When the reaction Ru(tmm)(CO)3 → Ru(CO)3* + tmm* (Ru(tmm)(CO)3 = tricarbonyl(trimethylenemethane)ruthenium) on bare Cu(111) (0.88 nm² cell) is calculated with r2SCAN+rVV10 (remark: this method missed its lab check on barriers; crowded by its periodic images; the saddle covers only part of the step; the saddle may be that of another motion), the transition-state energy (relative to the separated reactants) is -0.54 eV and the largest barrier from a minimum on the path itself is 0.64 eV.